Relaxed structures from a DFT study of these cases:
- C on O's site with added H near the interface of amorphous SiO2 on amorphous InGaZnO4 (model 2)
- C on O's site near the interface of amorphous SiO2 on amorphous InGaZnO4 (model 2)

They can include metastable forms and reference structures, such as a clean host or a free molecule. Learned potentials proposed many of the starting structures, and made any amorphous part.

A periodic cell (CGa20HIn20O149Si35Zn20, charge +1), relaxed in r2SCAN:
246
Lattice="11 0 0 0 11 0 0 0 26.7144" pbc="T T T"
In 8.416 5.796 0.063
Zn 8.988 1.2 0.187
O 6.976 1.459 0.205
O 3.508 9.066 0.156
O 7.288 3.942 0.539
Zn 10.75 3.54 0.654
O 6.726 6.917 0.704
O 6.752 9.485 0.88
O 9.651 10.521 0.85
Zn 5.863 0.169 1.009
Ga 2.52 10.511 1.113
Zn 2.685 7.542 1.206
O 9.722 7.798 1.225
O 3.985 6.212 1.648
O 4.151 0.162 1.797
Zn 2.443 2.507 1.756
O 1.358 9.227 1.798
O 9.639 2.379 1.915
O 9.116 5.328 2.05
O 1.069 4.005 2.051
In 8.48 9.228 2.198
Zn 10.543 0.565 2.27
O 1.507 0.877 2.255
Zn 10.739 6.562 2.271
In 5.753 6.654 2.537
In 7.942 3.462 2.603
O 1.529 6.841 2.82
O 3.58 3.319 3.01
In 2.846 5.231 3.147
O 6.584 2.104 3.389
O 7.494 7.692 3.405
Ga 4.57 10.367 3.469
O 9.057 10.81 3.488
O 6.827 5.121 3.634
Ga 1.623 8.609 3.58
O 3.559 8.836 3.594
O 6.397 10.319 3.651
In 0.102 3.39 3.777
Ga 8.557 6.016 3.785
Zn 1.902 0.694 4.232
Zn 4.823 2.477 4.178
O 4.517 6.293 4.343
O 10.105 6.849 4.32
Ga 7.37 0.761 4.413
O 9.248 4.079 4.365
O 3.814 0.683 4.562
O 0.931 9.985 4.689
O 0.481 1.767 4.968
O 1.568 4.651 5.035
Zn 6.963 8.752 5.023
Zn 10.159 0.123 5.097
Ga 5.809 5.236 5.327
O 1.905 7.697 5.304
Ga 3.825 7.77 5.303
O 8.67 1.412 5.56
O 4.55 3.829 5.726
O 5.11 9.076 5.824
In 0.291 6.197 5.917
O 6.157 1.108 6.146
O 6.741 6.824 6.083
O 8.115 9.702 6.227
Ga 2.765 3.886 6.305
In 9.073 3.277 6.424
O 7.116 4.297 6.36
In 4.409 0.056 6.519
Ga 1.284 9.054 6.514
O 2.616 2.108 6.841
O 9.634 5.32 6.905
O 4.051 6.799 6.934
O 10.623 0.184 7.044
Zn 6.147 2.817 7.216
Ga 7.896 5.921 7.236
O 2.829 9.829 7.214
Zn 7.813 0.447 7.275
Ga 0.846 1.578 7.34
Zn 5.673 7.852 7.389
O 10.815 3.049 7.641
O 1.044 7.288 7.641
C 10.836 9.85 7.555
Ga 9.023 9.026 7.692
O 2.223 4.726 7.911
O 7.985 2.261 8.13
Ga 3.005 6.367 8.334
O 8.507 7.388 8.343
H 0.314 9.952 8.539
O 4.534 0.53 8.609
Zn 3.26 2.179 8.767
Zn 0.401 4.46 8.801
O 5.278 3.14 8.901
O 7.219 5.317 8.92
O 5.364 8.616 9.046
O 8.067 10.128 8.957
O 1.535 1.15 9.061
In 3.574 9.686 9.163
Ga 0.59 7.585 9.438
O 4.247 5.874 9.712
O 10.671 6.034 9.704
O 2.498 7.677 9.703
Ga 8.556 2.545 9.846
Ga 5.681 4.72 9.778
Ga 8.766 5.937 9.822
O 9.889 1.327 10.179
Zn 9.519 10.464 10.232
In 5.345 1.409 10.365
In 6.895 8.878 10.399
Ga 0.63 1.796 10.5
O 9.082 4.17 10.556
O 10.951 8.947 10.571
O 3.572 2.485 10.714
O 0.962 3.635 10.778
O 3.255 10.426 11.028
O 7.271 1.97 11.111
O 8.089 7.066 11.136
Ga 3.769 6.992 11.195
O 5.857 10.596 11.351
Ga 2.687 3.782 11.58
O 5.985 4.715 11.611
O 8.471 9.689 11.74
In 1.448 9.917 11.811
Zn 10.473 4.564 11.909
O 5.401 7.826 11.857
O 0.815 0.934 12.108
O 3.016 5.541 12.161
In 9.634 8.014 12.372
O 2.785 8.142 12.393
O 10.829 6.33 12.549
In 7.364 0.29 12.641
Zn 6.999 3.353 12.556
In 6.78 6.319 12.725
In 4.338 9.648 12.755
Zn 1.451 6.967 13.219
O 2.579 3.306 13.358
O 0.32 8.949 13.44
O 6.114 1.955 13.556
O 10.36 3.448 13.646
O 8.066 4.656 13.563
O 2.421 10.44 13.832
O 8.92 0.679 13.868
In 0.928 2.019 13.865
O 8.211 7.434 13.877
O 5.649 10.546 14.133
In 3.458 4.979 14.209
O 5.27 6.149 14.323
Si 9.174 4.049 14.611
Si 1.145 9.817 14.58
Si 5.571 1.049 14.792
O 0.135 0.026 15.024
O 2.16 6.428 15.073
Si 9.482 10.933 15.152
O 4.081 1.463 15.256
O 8.963 9.419 15.287
Si 8.152 8.04 15.38
O 8.361 2.969 15.498
Si 5.291 7.16 15.627
O 4.018 8.163 15.552
O 1.6 2.471 15.705
O 9.823 5.043 15.741
O 6.567 8.114 15.716
O 1.462 8.875 15.841
O 6.55 1.172 16.085
Si 3.113 2.39 16.143
O 3.872 3.938 16.13
Si 2.535 7.692 16.057
O 9.121 0.675 16.532
Si 7.973 1.806 16.541
O 8.793 7.214 16.589
O 5.121 6.153 16.884
Si 9.373 5.804 17.108
Si 4.657 4.699 17.405
O 2.612 7.437 17.633
O 3.126 1.948 17.677
O 5.914 3.839 17.862
O 8.239 4.997 17.925
O 7.964 2.357 18.053
O 10.548 6.135 18.167
O 0.722 0.763 18.393
Si 7.389 3.776 18.544
O 3.638 4.821 18.625
Si 1.982 1.754 18.794
Si 2.586 7.886 19.193
O 9.829 9.765 19.243
O 1.359 3.168 19.264
O 3.002 9.425 19.447
Si 10.835 0.025 19.55
Si 10.85 6.536 19.718
O 1.12 7.526 19.744
O 2.859 1.057 19.966
O 3.635 7.01 20.036
Si 3.797 5.418 20.136
O 7.359 3.818 20.151
O 9.935 1.125 20.353
O 9.678 7.416 20.432
O 0.131 5.148 20.527
Si 2.543 10.571 20.512
Si 9.265 8.977 20.593
O 0.946 10.452 20.596
Si 1.249 3.975 20.664
O 5.26 5.205 20.706
O 2.663 4.691 21.018
O 7.672 9.045 20.951
Si 6.484 4.422 21.377
Si 9.385 0.58 21.786
O 0.979 2.852 21.798
O 9.803 9.965 21.825
O 7.76 0.544 21.869
O 3.164 10.469 21.974
O 7.336 5.455 22.246
Si 7.216 10.023 22.196
O 5.853 3.242 22.278
O 5.625 9.892 22.307
O 10.032 1.493 22.95
Si 4.372 10.614 23.014
Si 0.45 2.251 23.189
O 8.787 7.404 23.337
O 4.84 1.107 23.397
O 9.611 4.985 23.411
Si 8.249 5.877 23.507
Si 5.29 2.627 23.639
O 7.822 9.745 23.685
O 1.371 1.217 24.06
O 3.943 3.37 24.218
O 0.459 3.467 24.242
O 0.934 6 24.273
Si 8.855 8.676 24.337
O 3.857 9.928 24.377
Si 10.773 4.887 24.501
O 6.444 2.801 24.782
O 3.2 7.36 24.807
O 10.31 9.162 24.77
O 7.548 5.641 24.916
Si 2.043 6.38 25.384
O 5.557 8.325 25.434
Si 3.979 8.673 25.37
Si 1.193 1.302 25.68
Si 3.462 3.544 25.747
O 8.151 8.218 25.757
O 2.734 4.972 25.933
O 10.249 4.906 26.06
O 10.771 1.862 26.235
O 2.382 2.374 26.3
O 1.505 10.847 26.309
Si 6.367 2.92 26.402
Si 6.728 8.264 26.51
O 1.291 7.169 26.582
O 4.763 3.213 26.706
In 10.972 9.007 26.702

A periodic cell (CGa20HIn20O149Si35Zn20, charge +1), relaxed in r2SCAN:
246
Lattice="11 0 0 0 11 0 0 0 26.7144" pbc="T T T"
In 10.997 9.048 0.002
In 8.432 5.81 0.05
O 3.535 9.042 0.144
Zn 9.053 1.184 0.234
O 7.029 1.476 0.191
O 7.275 3.971 0.523
Zn 10.799 3.528 0.553
O 6.733 6.918 0.712
O 6.81 9.493 0.868
Zn 5.92 0.181 0.972
O 9.75 10.556 0.972
Ga 2.565 10.505 1.081
Zn 2.679 7.539 1.189
O 9.735 7.816 1.216
O 3.978 6.221 1.641
Zn 2.465 2.495 1.709
O 4.236 0.084 1.766
O 1.432 9.179 1.786
O 9.639 2.444 1.85
O 1.113 4.034 1.954
O 9.123 5.341 2.048
O 1.642 0.832 2.157
In 8.5 9.229 2.22
Zn 10.74 6.585 2.255
Zn 10.607 0.664 2.426
In 5.742 6.654 2.54
In 7.911 3.46 2.554
O 1.512 6.817 2.888
O 3.593 3.296 2.984
In 2.851 5.201 3.103
O 6.631 2.038 3.356
O 7.48 7.667 3.413
Ga 4.59 10.305 3.438
O 8.987 10.774 3.546
In 0.01 3.489 3.616
O 6.795 5.089 3.613
Ga 1.672 8.6 3.568
O 3.583 8.771 3.638
O 6.394 10.239 3.701
Ga 8.523 6.012 3.77
Zn 4.865 2.415 4.093
Zn 1.954 0.811 4.249
O 0.209 1.595 4.302
O 10.068 6.865 4.313
Ga 7.39 0.695 4.409
O 9.199 4.107 4.364
O 4.494 6.24 4.355
O 3.865 0.642 4.497
O 0.998 10.001 4.671
O 1.543 4.58 4.982
Zn 10.111 0.084 5.134
Zn 6.94 8.723 5.063
Ga 5.79 5.182 5.32
Ga 3.833 7.712 5.35
O 1.887 7.69 5.394
O 8.652 1.36 5.62
O 4.566 3.709 5.671
In 0.314 6.186 5.806
O 5.084 9.031 5.899
O 6.155 1.073 6.148
O 6.731 6.789 6.087
Ga 2.752 3.673 6.153
O 8.14 9.669 6.239
O 2.386 1.859 6.384
In 9.034 3.242 6.387
O 7.102 4.279 6.376
Ga 1.315 9.197 6.387
In 4.36 0.091 6.508
O 9.65 5.296 6.924
O 4.045 6.699 6.959
O 10.738 0.119 7.05
Zn 6.125 2.776 7.209
O 2.803 9.861 7.229
Zn 7.756 0.415 7.303
Ga 7.882 5.899 7.254
Zn 5.644 7.787 7.428
Ga 0.891 1.547 7.469
O 10.85 3.046 7.488
C 10.875 9.745 7.576
Ga 9.022 8.996 7.711
O 1.092 6.613 7.805
O 2.498 4.31 7.91
O 7.976 2.258 8.14
Ga 2.965 6.156 8.303
Zn 0.149 4.721 8.399
O 8.517 7.353 8.35
O 4.568 0.49 8.585
H 0.355 9.832 8.555
Zn 3.22 2.724 8.925
O 5.25 3.142 8.886
O 7.159 5.335 8.937
O 8.088 10.112 8.969
O 1.692 1.416 9.116
O 5.355 8.533 9.096
In 3.6 9.672 9.161
Ga 0.625 7.467 9.532
O 2.497 7.676 9.669
Ga 5.645 4.703 9.815
O 4.139 5.777 9.761
O 10.58 5.991 9.813
Ga 8.542 2.521 9.861
Ga 8.68 5.922 9.893
O 9.955 1.34 10.087
In 5.277 1.361 10.339
Zn 9.526 10.485 10.259
In 6.885 8.881 10.427
Ga 0.65 1.883 10.559
O 8.996 4.147 10.615
O 10.956 8.92 10.56
O 3.675 2.612 10.847
O 0.989 3.66 10.964
O 3.239 10.464 11.01
O 7.238 1.936 11.093
Ga 3.733 7.004 11.194
O 8.046 7.093 11.176
O 5.839 10.575 11.363
O 5.981 4.739 11.629
Ga 2.692 3.825 11.726
O 8.477 9.716 11.748
In 1.435 9.933 11.809
Zn 10.475 4.609 11.887
O 5.358 7.822 11.88
O 0.795 0.948 12.131
O 3.007 5.597 12.257
In 9.614 8.038 12.408
O 2.745 8.18 12.369
Zn 7.002 3.358 12.531
O 10.811 6.366 12.584
In 7.333 0.303 12.656
In 6.746 6.337 12.771
In 4.313 9.664 12.76
Zn 1.442 6.993 13.249
O 2.595 3.344 13.492
O 0.31 8.979 13.456
O 6.117 1.976 13.566
O 8.037 4.682 13.57
O 10.335 3.473 13.655
O 2.422 10.456 13.833
O 8.903 0.707 13.865
In 0.901 2.065 13.893
O 8.175 7.476 13.906
O 5.632 10.569 14.138
In 3.458 5.042 14.298
O 5.272 6.195 14.384
Si 9.151 4.079 14.614
Si 1.139 9.854 14.587
Si 5.563 1.074 14.801
O 0.125 0.065 15.016
O 2.141 6.49 15.111
Si 9.474 10.971 15.152
O 4.077 1.49 15.27
O 8.952 9.459 15.297
Si 8.143 8.08 15.411
O 8.336 3.005 15.506
O 4.014 8.208 15.6
O 9.81 5.076 15.738
Si 5.286 7.205 15.688
O 1.573 2.448 15.754
O 6.567 8.149 15.79
O 1.457 8.937 15.867
O 6.545 1.188 16.093
Si 2.523 7.75 16.094
Si 3.098 2.401 16.161
O 3.847 3.961 16.174
O 9.122 0.717 16.531
Si 7.962 1.836 16.546
O 8.82 7.259 16.603
O 5.09 6.185 16.931
Si 9.373 5.834 17.109
Si 4.637 4.721 17.443
O 3.134 1.951 17.695
O 2.591 7.474 17.666
O 5.901 3.866 17.882
O 8.221 5.036 17.911
O 7.957 2.39 18.057
O 10.55 6.141 18.173
O 0.72 0.772 18.41
Si 7.386 3.812 18.542
O 3.62 4.837 18.663
Si 1.981 1.766 18.804
Si 2.571 7.905 19.23
O 1.359 3.185 19.261
O 9.836 9.766 19.252
O 2.988 9.443 19.479
Si 10.83 0.036 19.563
Si 10.84 6.541 19.727
O 1.106 7.536 19.775
O 2.852 1.078 19.986
O 7.37 3.867 20.147
O 3.62 7.026 20.07
Si 3.78 5.433 20.172
O 9.911 1.126 20.358
O 9.661 7.415 20.433
O 0.118 5.151 20.532
Si 2.532 10.596 20.538
Si 9.26 8.978 20.596
O 0.935 10.48 20.625
Si 1.238 3.98 20.666
O 5.245 5.217 20.738
O 7.667 9.045 20.949
O 2.644 4.702 21.046
Si 6.491 4.446 21.379
Si 9.372 0.579 21.795
O 0.959 2.845 21.783
O 9.791 9.964 21.834
O 7.748 0.539 21.885
O 3.156 10.491 21.997
O 7.336 5.488 22.244
Si 7.209 10.013 22.2
O 5.891 3.237 22.262
O 5.617 9.881 22.296
O 10.022 1.492 22.957
Si 4.38 10.615 23.017
Si 0.445 2.245 23.179
O 8.833 7.409 23.343
O 4.869 1.103 23.398
O 9.626 4.988 23.376
Si 8.27 5.887 23.496
Si 5.322 2.626 23.62
O 7.806 9.725 23.691
O 1.383 1.206 24.023
O 3.976 3.378 24.186
O 0.466 3.465 24.228
O 0.958 5.998 24.247
Si 8.867 8.683 24.342
O 3.878 9.922 24.379
Si 10.788 4.894 24.467
O 6.476 2.804 24.762
O 3.226 7.344 24.799
O 10.3 9.214 24.794
O 7.57 5.639 24.903
Si 2.06 6.369 25.37
O 5.587 8.323 25.429
Si 4.006 8.658 25.36
Si 1.226 1.263 25.646
Si 3.482 3.529 25.713
O 8.172 8.19 25.757
O 2.748 4.954 25.912
O 10.257 4.922 26.024
O 10.811 1.832 26.205
O 2.413 2.345 26.246
O 1.539 10.8 26.256
Si 6.392 2.922 26.377
Si 6.751 8.261 26.512
O 1.298 7.152 26.568
O 4.782 3.193 26.677

A periodic cell (CGa20HIn20O149Si35Zn20, net moment 1 μB), relaxed in r2SCAN:
246
Lattice="11 0 0 0 11 0 0 0 26.7144" pbc="T T T"
In 0.021 9.025 0.006
O 7.042 1.49 0.141
In 8.473 5.876 0.134
O 3.55 9.036 0.121
Zn 9.059 1.187 0.244
O 7.307 3.989 0.485
Zn 10.772 3.544 0.567
O 6.689 6.944 0.659
O 6.799 9.532 0.844
Zn 5.937 0.238 0.993
O 9.775 10.545 0.957
Ga 2.576 10.493 1.08
Zn 2.651 7.541 1.193
O 9.739 7.782 1.194
O 3.936 6.23 1.644
Zn 2.388 2.495 1.72
O 4.25 0.061 1.764
O 9.609 2.454 1.832
O 1.482 9.14 1.79
O 1.072 4.035 1.978
O 1.646 0.804 2.148
O 9.078 5.358 2.143
In 8.498 9.234 2.178
Zn 10.607 0.68 2.425
Zn 10.636 6.605 2.42
In 7.896 3.491 2.538
In 5.718 6.66 2.504
O 3.594 3.306 2.898
O 1.466 6.803 2.953
In 2.83 5.199 3.116
O 6.639 1.983 3.291
O 7.455 7.7 3.287
Ga 4.587 10.277 3.429
O 6.687 5.003 3.482
O 8.967 10.797 3.504
In 10.946 3.542 3.647
Ga 1.71 8.56 3.616
O 3.615 8.74 3.697
O 6.378 10.22 3.739
Zn 4.854 2.366 3.964
Ga 8.368 6.061 4.013
O 0.173 1.611 4.228
Zn 1.919 0.797 4.275
Ga 7.396 0.676 4.388
O 9.127 4.115 4.436
O 4.47 6.228 4.373
O 10.039 6.843 4.393
O 3.862 0.614 4.481
O 0.968 9.961 4.596
O 1.547 4.563 4.982
Zn 6.958 8.672 5.03
Zn 10.059 0.095 5.119
Ga 5.786 5.087 5.205
Ga 3.846 7.684 5.439
O 4.587 3.614 5.53
O 1.906 7.74 5.519
O 8.624 1.391 5.618
O 7.142 6.573 5.562
In 0.365 6.224 5.858
O 5.151 8.971 5.983
Ga 2.797 3.593 6.064
O 8.213 9.729 6.11
O 6.146 1.022 6.223
O 2.358 1.804 6.286
In 9.008 3.27 6.431
O 6.999 4.244 6.44
Ga 1.142 9.412 6.427
In 4.334 0.068 6.5
O 0.035 0.047 6.79
O 9.591 5.372 7.012
O 4.278 6.639 7.005
Ga 7.785 5.872 7.217
O 2.747 9.874 7.207
Zn 7.788 0.416 7.288
Zn 6.105 2.717 7.254
Ga 0.88 1.542 7.412
O 10.856 3.066 7.492
Zn 5.698 7.913 7.589
Ga 8.833 8.886 7.617
O 2.854 4.102 7.837
O 1.259 6.199 7.838
C 10.785 8.819 7.823
O 7.615 7.565 8.045
O 8.029 2.241 8.157
Ga 3.105 5.944 8.229
Zn 0.023 4.722 8.454
H 10.907 9.691 8.477
O 4.388 0.637 8.594
Zn 3.296 2.482 8.847
O 8.101 10.106 8.92
O 5.399 3.09 9
O 7.268 5.215 8.98
O 1.63 1.341 9.087
Ga 0.592 7.569 9.244
O 5.174 8.698 9.22
In 3.406 9.771 9.179
O 2.442 7.739 9.648
O 10.405 6.174 9.67
Ga 5.684 4.688 9.85
O 4.197 5.798 9.759
Ga 8.548 2.458 9.892
O 9.954 1.288 10.107
Ga 8.655 5.733 10.073
Zn 9.531 10.424 10.243
In 5.276 1.373 10.392
In 6.823 8.895 10.415
Ga 0.647 1.877 10.537
O 9.08 4.042 10.732
O 10.913 8.957 10.666
O 3.638 2.604 10.819
O 0.97 3.678 10.907
O 7.261 1.921 11.144
Ga 3.685 7.081 11.117
O 3.195 10.54 11.065
O 8.02 7.075 11.156
O 5.812 10.606 11.396
Ga 2.683 3.857 11.659
O 6.036 4.742 11.66
O 8.408 9.693 11.729
In 1.394 9.947 11.835
O 5.342 7.834 11.892
Zn 10.536 4.537 12.01
O 0.786 0.983 12.139
O 3.004 5.63 12.2
In 9.638 8.028 12.326
O 2.737 8.213 12.375
Zn 7.048 3.358 12.57
O 10.805 6.332 12.585
In 7.336 0.287 12.671
In 6.732 6.376 12.785
In 4.292 9.69 12.758
Zn 1.433 7.011 13.21
O 2.579 3.383 13.443
O 0.297 8.956 13.51
O 6.136 1.985 13.594
O 8.066 4.693 13.61
O 10.347 3.431 13.718
O 8.89 0.686 13.898
In 0.952 2.039 13.902
O 8.204 7.498 13.883
O 2.393 10.483 13.866
In 3.453 5.068 14.244
O 5.61 10.578 14.159
O 5.271 6.196 14.395
Si 1.124 9.849 14.618
Si 9.161 4.066 14.655
Si 5.566 1.082 14.815
O 0.119 0.066 15.056
O 2.146 6.504 15.094
Si 9.471 10.966 15.186
O 4.082 1.525 15.272
Si 8.159 8.073 15.395
O 8.965 9.454 15.354
O 8.321 3.009 15.546
O 4.02 8.215 15.612
Si 5.294 7.216 15.689
O 1.595 2.496 15.754
O 9.842 5.048 15.776
O 6.578 8.157 15.76
O 1.468 8.946 15.903
O 6.534 1.183 16.123
Si 2.527 7.748 16.091
Si 3.118 2.448 16.164
O 3.866 4.002 16.165
O 9.114 0.72 16.563
Si 7.95 1.832 16.576
O 8.802 7.227 16.591
O 5.127 6.211 16.949
Si 9.384 5.828 17.125
Si 4.656 4.748 17.442
O 3.151 2 17.698
O 2.601 7.451 17.662
O 5.912 3.884 17.892
O 8.248 5.026 17.943
O 7.942 2.382 18.092
O 10.559 6.166 18.182
O 0.736 0.804 18.398
Si 7.39 3.815 18.566
O 3.64 4.861 18.666
Si 1.994 1.797 18.8
Si 2.583 7.918 19.215
O 9.85 9.79 19.239
O 1.371 3.21 19.273
O 3 9.461 19.439
Si 10.846 0.06 19.549
Si 10.855 6.565 19.733
O 1.119 7.564 19.772
O 2.869 1.096 19.971
O 3.629 7.053 20.071
O 7.376 3.884 20.171
Si 3.801 5.46 20.174
O 9.933 1.153 20.345
O 9.677 7.442 20.435
O 0.14 5.179 20.54
Si 2.552 10.609 20.509
Si 9.276 9.006 20.589
O 0.955 10.495 20.6
Si 1.257 4.005 20.68
O 5.268 5.261 20.738
O 7.684 9.072 20.942
O 2.667 4.724 21.049
Si 6.489 4.461 21.4
Si 9.385 0.607 21.78
O 0.978 2.871 21.796
O 9.814 9.996 21.817
O 7.761 0.565 21.857
O 3.188 10.494 21.958
O 5.846 3.24 22.233
Si 7.23 10.04 22.198
O 7.323 5.473 22.305
O 5.641 9.89 22.303
O 10.029 1.519 22.943
Si 4.389 10.618 23.008
Si 0.452 2.265 23.189
O 8.806 7.441 23.335
O 4.874 1.105 23.395
O 9.64 5.027 23.385
Si 8.277 5.911 23.536
Si 5.312 2.634 23.611
O 7.852 9.778 23.679
O 1.384 1.218 24.024
O 3.964 3.375 24.18
O 0.454 3.477 24.239
O 0.983 5.995 24.232
Si 8.882 8.708 24.344
O 3.846 9.92 24.347
Si 10.795 4.915 24.484
O 6.486 2.838 24.723
O 3.26 7.334 24.774
O 10.332 9.197 24.784
O 7.623 5.684 24.961
Si 4.013 8.665 25.338
Si 2.086 6.372 25.354
O 5.604 8.379 25.372
Si 1.234 1.266 25.653
Si 3.492 3.529 25.717
O 8.177 8.255 25.758
O 2.764 4.958 25.908
O 10.273 4.95 26.038
O 10.822 1.837 26.211
O 2.422 2.349 26.243
O 1.554 10.799 26.249
Si 6.421 2.949 26.345
O 1.318 7.169 26.532
Si 6.741 8.3 26.488
O 4.809 3.202 26.651

A periodic cell (CGa20HIn20O149Si35Zn20, charge +2, net moment 1 μB), relaxed in r2SCAN:
246
Lattice="11 0 0 0 11 0 0 0 26.7144" pbc="T T T"
In 8.402 5.753 0.045
O 6.991 1.404 0.141
O 3.499 9.069 0.168
O 7.309 3.883 0.533
Zn 10.761 3.538 0.688
O 6.732 6.891 0.7
O 9.63 10.518 0.816
Zn 5.838 0.136 0.946
O 6.744 9.462 0.883
Ga 2.512 10.501 1.133
Zn 2.684 7.545 1.215
O 9.742 7.814 1.237
O 3.987 6.222 1.649
O 4.149 0.177 1.788
Zn 2.459 2.488 1.778
O 1.357 9.229 1.845
O 9.108 5.336 2.04
O 9.761 2.454 2.088
O 1.11 4.007 2.067
Zn 10.504 0.603 2.192
In 8.484 9.223 2.184
O 1.489 0.87 2.295
Zn 10.748 6.556 2.258
In 5.76 6.664 2.53
In 7.966 3.48 2.615
O 1.534 6.839 2.836
O 3.616 3.32 3.001
In 2.838 5.214 3.116
O 6.59 2.126 3.374
O 7.492 7.718 3.399
Ga 4.561 10.409 3.467
O 9.03 10.838 3.453
O 6.842 5.141 3.635
Ga 1.626 8.575 3.611
O 3.545 8.887 3.645
O 6.376 10.33 3.697
In 0.083 3.344 3.769
Ga 8.563 6.047 3.775
Zn 1.865 0.664 4.247
Zn 4.838 2.505 4.194
O 4.543 6.335 4.334
O 10.111 6.888 4.287
Ga 7.379 0.785 4.378
O 9.268 4.13 4.396
O 3.779 0.704 4.569
O 0.841 9.925 4.778
O 1.562 4.657 4.993
Zn 6.985 8.79 5.029
Zn 10.081 0.104 5.09
O 0.515 1.763 5.074
Ga 5.83 5.294 5.322
Ga 3.863 7.786 5.316
O 1.963 7.673 5.351
O 8.658 1.443 5.553
O 4.57 3.891 5.716
In 0.262 6.178 5.88
O 5.108 9.116 5.897
O 6.13 1.155 6.144
O 6.789 6.896 6.063
O 8.216 9.757 6.18
Ga 2.791 4.002 6.275
In 9.045 3.325 6.429
O 7.104 4.36 6.38
In 4.383 0.09 6.516
Ga 1.259 9.072 6.476
O 2.686 2.241 6.854
O 9.614 5.36 6.921
O 4.152 6.774 6.937
O 10.666 0.282 7.039
Ga 0.899 1.734 7.222
Zn 6.119 2.874 7.199
Ga 7.905 5.984 7.245
O 2.708 9.928 7.216
Zn 7.74 0.494 7.266
O 0.453 7.654 7.431
Zn 5.735 7.893 7.408
O 10.811 3.126 7.617
Ga 9.005 9.094 7.714
C 10.727 10.144 7.748
O 2.116 4.958 7.785
O 7.974 2.299 8.123
Ga 3.18 6.344 8.381
O 8.459 7.478 8.367
O 4.53 0.507 8.601
H 0.422 10.237 8.589
Zn 3.276 2.163 8.78
Zn 0.392 4.489 8.818
O 5.28 3.159 8.905
O 7.23 5.361 8.929
O 7.99 10.186 8.945
O 1.518 1.24 8.985
O 5.329 8.556 9.093
In 3.552 9.653 9.135
Ga 0.517 7.653 9.303
O 2.397 7.702 9.422
O 10.671 6.084 9.644
Ga 8.547 2.558 9.845
Ga 5.741 4.699 9.812
O 4.277 5.862 9.794
Ga 8.787 5.943 9.834
O 9.886 1.343 10.151
Zn 9.477 10.493 10.23
In 5.354 1.386 10.362
In 6.897 8.857 10.407
Ga 0.627 1.816 10.461
O 9.115 4.177 10.538
O 10.929 8.979 10.51
O 3.592 2.474 10.717
O 0.981 3.654 10.763
O 3.244 10.427 10.988
O 7.268 1.971 11.111
O 8.101 7.056 11.148
Ga 3.895 6.919 11.315
O 5.851 10.579 11.351
Ga 2.692 3.749 11.603
O 6.014 4.714 11.634
O 8.469 9.679 11.725
In 1.431 9.922 11.757
Zn 10.474 4.538 11.934
O 5.458 7.813 11.928
O 0.827 0.943 12.067
O 3.054 5.499 12.21
O 2.793 8.111 12.267
In 9.655 8.006 12.356
O 10.846 6.317 12.512
Zn 6.991 3.327 12.592
In 7.354 0.266 12.658
In 4.327 9.657 12.736
In 6.839 6.294 12.777
Zn 1.482 6.931 13.174
O 2.58 3.265 13.369
O 0.353 8.925 13.389
O 6.105 1.929 13.568
O 8.091 4.63 13.563
O 10.374 3.428 13.653
O 2.444 10.401 13.78
O 8.935 0.654 13.851
In 0.928 1.987 13.862
O 8.271 7.414 13.889
O 5.654 10.52 14.128
In 3.463 4.925 14.256
O 5.286 6.102 14.329
Si 1.167 9.788 14.542
Si 9.189 4.025 14.626
Si 5.577 1.015 14.81
O 0.157 0.001 14.977
O 2.171 6.416 15.043
Si 9.503 10.916 15.14
O 4.089 1.417 15.285
O 8.982 9.405 15.29
Si 8.183 8.018 15.393
O 8.358 2.944 15.488
O 4.037 8.131 15.54
Si 5.307 7.122 15.628
O 1.605 2.425 15.705
O 6.591 8.067 15.706
O 9.832 5.017 15.755
O 1.481 8.857 15.804
Si 2.549 7.671 16.043
O 6.576 1.127 16.085
O 3.87 3.896 16.147
Si 3.111 2.344 16.165
O 9.161 0.67 16.516
Si 7.992 1.78 16.542
O 8.826 7.199 16.603
O 5.119 6.119 16.885
Si 9.378 5.778 17.124
Si 4.66 4.666 17.419
O 2.607 7.422 17.619
O 3.117 1.918 17.7
O 5.914 3.797 17.863
O 8.223 4.977 17.917
O 7.981 2.334 18.051
O 10.546 6.089 18.192
O 0.713 0.746 18.41
Si 7.391 3.748 18.544
O 3.638 4.793 18.634
Si 1.973 1.732 18.82
Si 2.581 7.868 19.184
O 1.357 3.15 19.286
O 9.815 9.749 19.257
O 2.994 9.409 19.44
Si 10.827 0.003 19.565
Si 10.851 6.514 19.736
O 1.116 7.51 19.735
O 2.847 1.034 19.992
O 3.629 6.992 20.025
Si 3.8 5.403 20.14
O 7.358 3.789 20.15
O 9.933 1.106 20.373
O 9.679 7.396 20.447
Si 2.533 10.541 20.519
O 0.143 5.137 20.559
Si 9.259 8.956 20.606
O 0.936 10.42 20.606
Si 1.258 3.96 20.685
O 5.273 5.207 20.696
O 2.678 4.67 21.032
O 7.666 9.02 20.968
Si 6.484 4.407 21.369
Si 9.377 0.559 21.8
O 0.983 2.839 21.824
O 9.794 9.945 21.842
O 7.752 0.524 21.886
O 3.153 10.426 21.983
O 7.351 5.429 22.238
Si 7.208 10.001 22.207
O 5.828 3.238 22.269
O 5.619 9.867 22.325
O 10.021 1.474 22.969
Si 4.361 10.593 23.016
Si 0.443 2.229 23.202
O 8.798 7.381 23.346
O 4.824 1.093 23.385
O 9.616 4.96 23.43
Si 8.253 5.853 23.503
Si 5.273 2.613 23.625
O 7.814 9.725 23.701
O 1.35 1.186 24.084
O 3.928 3.345 24.226
O 0.455 3.433 24.273
O 0.939 5.971 24.297
Si 8.855 8.657 24.338
O 3.851 9.924 24.393
Si 10.777 4.861 24.518
O 6.438 2.789 24.762
O 3.195 7.348 24.831
O 10.301 9.168 24.777
O 7.535 5.618 24.906
Si 2.048 6.356 25.405
O 5.549 8.314 25.446
Si 3.973 8.666 25.38
Si 1.172 1.29 25.698
Si 3.458 3.516 25.757
O 8.155 8.193 25.762
O 2.745 4.952 25.957
O 10.25 4.881 26.079
O 10.736 1.84 26.265
O 2.361 2.357 26.32
O 1.474 10.838 26.347
Si 6.372 2.886 26.379
Si 6.73 8.239 26.507
O 1.29 7.15 26.602
Zn 8.95 1.073 26.67
O 4.769 3.165 26.704
In 10.983 8.987 26.697
